Simulation summary

tetragonal lithium vanadium oxide (LiVO$_2$) (space group No. 141), uniaxial [110] strain of -1.2% | PBE | lattice constant c: 8.377 Å | density: 4.258 g/cm³ | mean distance to the nearest neighbour: 2.018 Å | shortest distance from V to its first shell of neighbours: 2.006 Å | longest distance from V to its first shell of neighbours: 2.056 Å | mean transverse strain: 0.363 %; vs observed: unstrained LiVO2 (R-3m): density 4.4 g/cm³